Zr3Mn2Au(110) surface (P4/mmm), 6.7 Å slab; HSE06; density of states within about 0.2 eV of the Fermi energy: 0.439 states/eV per atom; spin polarization near the Fermi level: -17.98 %; maximum local spin moment: 3.661 μ_B
TaNbMo2 (Cmm2); PBEsol; density of states within about 0.2 eV of the Fermi energy: 0.672 states/eV per atom; average band velocity magnitude at EF: 5.979 10⁵ m/s
W3B (Cmcm); PBEsol; density of states within about 0.2 eV of the Fermi energy: 0.529 states/eV per atom
Co3Pd(100) surface (I4/mmm), 5.4 Å slab; PBEsol; density of states within about 0.2 eV of the Fermi energy: 1.492 states/eV per atom; spin polarization near the Fermi level: -80.75 %; maximum local spin moment: 1.980 μ_B
Sc3RhCo2(101) surface (P4/mmm), 11.8 Å slab; HSE06 (remark: doubtful); density of states within about 0.2 eV of the Fermi energy: 0.303 states/eV per atom
BaPd4Ge4 (I4/m); WC; density of states within about 0.2 eV of the Fermi energy: 0.306 states/eV per atom
HfZr3Nb(010) surface (P-1), 7.0 Å slab; HSE06; density of states within about 0.2 eV of the Fermi energy: 0.936 states/eV per atom
RhCu4Zn5(101) surface (P4/mmm), 5.8 Å slab; HSE06; density of states within about 0.2 eV of the Fermi energy: 0.247 states/eV per atom
Au3Cu2, (001) film, about 13 Å thick ({111} on the underlying tetragonal axes), with Ag for the outermost Au; LDA (VWN) (remark: doubtful); density of states within about 0.2 eV of the Fermi energy: 0.320 states/eV per atom
AgCu8(0001) surface (R-3), 18.8 Å slab; SOGGA; density of states within about 0.2 eV of the Fermi energy: 0.320 states/eV per atom
HfAuIn (Cmcm); r2SCAN+SOC; density of states within about 0.2 eV of the Fermi energy: 0.361 states/eV per atom
La3ScZn4(110) surface (P4/mmm), 4.9 Å slab; HSE06; density of states within about 0.2 eV of the Fermi energy: 0.748 states/eV per atom
La3AuGa3Ge2 (P-62m), (10-10) surface, 12.6 Å film; vdW-DF2; density of states within about 0.2 eV of the Fermi energy: 0.470 states/eV per atom
Y2RhSn (P21/m); TM; density of states within about 0.2 eV of the Fermi energy: 0.504 states/eV per atom
GdRu2B2 (Fddd), (010) surface, 6.7 Å film; PBEsol+SOC; density of states within about 0.2 eV of the Fermi energy: 0.756 states/eV per atom; maximum local spin moment: 6.731 μ_B; maximum absolute local orbital moment: 0.102 μ_B
Rh3Ga(100) surface (I4/mmm), 7.7 Å slab; PBEsol; density of states within about 0.2 eV of the Fermi energy: 1.129 states/eV per atom
Nb4V2Mo3(11-20) surface (P-3m1), 4.5 Å slab; r2SCAN; density of states within about 0.2 eV of the Fermi energy: 1.479 states/eV per atom
CoCuSn4, film, in (11-20) orientation,, ~9 Å thick ({110} of the parent cubic lattice), outermost Sn replaced by In; PBEsol; density of states within about 0.2 eV of the Fermi energy: 0.571 states/eV per atom
V6Mo (C2/m); HSE06; density of states within about 0.2 eV of the Fermi energy: 1.084 states/eV per atom
MoNi5 (Cmmm); vdW-DF-C09; density of states within about 0.2 eV of the Fermi energy: 0.927 states/eV per atom
Mo2RuNi(100) surface (I4/mmm), 7.6 Å slab; r2SCAN; density of states within about 0.2 eV of the Fermi energy: 0.840 states/eV per atom
Ta2WC3 (I4/mmm), (001) surface, 6.6 Å film; HSE06; density of states within about 0.2 eV of the Fermi energy: 0.317 states/eV per atom
Mg2Sc3Pd4(0001) surface (P-3m1), 8.7 Å slab; rev-vdW-DF2; density of states within about 0.2 eV of the Fermi energy: 0.725 states/eV per atom
Zr4N3(100) surface (I4/mmm), 9.1 Å slab; HSEsol; density of states within about 0.2 eV of the Fermi energy: 0.463 states/eV per atom
YPo (Fm-3m), (001) surface, 12.5 Å film; TM; density of states within about 0.2 eV of the Fermi energy: 0.670 states/eV per atom
Ba3Ge4(100) surface (Immm), 10.6 Å slab; HISS; density of states within about 0.2 eV of the Fermi energy: 0.291 states/eV per atom
MgLa2(001) surface (Cmcm), 5.7 Å slab; r2SCAN (remark: doubtful: the cells may differ in a second way, such as a distortion that only some of them made, so their differences needn't come from the stated change); density of states within about 0.2 eV of the Fermi energy: 1.271 states/eV per atom
Sc5Sb4S(110) surface (I4/mmm), 8.6 Å slab; SOGGA; density of states within about 0.2 eV of the Fermi energy: 0.334 states/eV per atom
BaAg4As2(001) surface (P42/mnm), 6.4 Å slab; HISS; density of states within about 0.2 eV of the Fermi energy: 0.200 states/eV per atom
Y2Cr2CSi2 (C2/m); HSE06; density of states within about 0.2 eV of the Fermi energy: 0.224 states/eV per atom
CaMnRuSi2(100) surface (I-4m2), 4.0 Å slab; r2SCAN; density of states within about 0.2 eV of the Fermi energy: 0.517 states/eV per atom; spin polarization near the Fermi level: 32.70 %; maximum local spin moment: 3.956 μ_B
W2MoGe2Si4(110) surface (I4mm), 6.9 Å slab; rev-vdW-DF2; density of states within about 0.2 eV of the Fermi energy: 0.718 states/eV per atom